Simulation summary

compound, symmetry, theory, calculated least direct gap by G0W0 with spin-orbit coupling [eV], calculated excess of the least direct gap over the band gap by G0W0 with spin-orbit coupling [eV]
As2Te3, P21/c, G₀W₀@r2SCAN (with r2SCAN's spin-orbit coupling added), 1.29, 0.15
double perovskite Ba2CaO6Te, -, G₀W₀@r2SCAN (with r2SCAN's spin-orbit coupling added), 5.99, 0.00
ZnGa2SnAs4, I-42m, G₀W₀@r2SCAN (with r2SCAN's spin-orbit coupling added), 0.95, 0.00
Cd2HgRb2Te4, Ibam, G₀W₀@r2SCAN (with r2SCAN's spin-orbit coupling added), 2.18, 0.00
CsLiO, P4/nmm, G₀W₀@r2SCAN (with r2SCAN's spin-orbit coupling added), 3.90, 0.05
Li2PdBr4, Cmce, G₀W₀@r2SCAN (with r2SCAN's spin-orbit coupling added), 1.95, 0.02
Be3N4W, P63mc, G₀W₀@r2SCAN (with r2SCAN's spin-orbit coupling added), 4.75, 0.17
Cd3Mg3Se4Te2, P-4m2, G₀W₀@r2SCAN (with r2SCAN's spin-orbit coupling added), 2.40, 0.00
Li4O4Zr, Cmcm, G₀W₀@r2SCAN (with r2SCAN's spin-orbit coupling added), 7.32, 0.24
Ca2AlNbO6, P21/c, G₀W₀@r2SCAN (with r2SCAN's spin-orbit coupling added), 5.77, 0.06
SrGa2Te4, I422, G₀W₀@r2SCAN (with r2SCAN's spin-orbit coupling added), 1.62, 0.58
IrLa2O12Ta3, P21, G₀W₀@r2SCAN (with r2SCAN's spin-orbit coupling added), 3.18, 0.16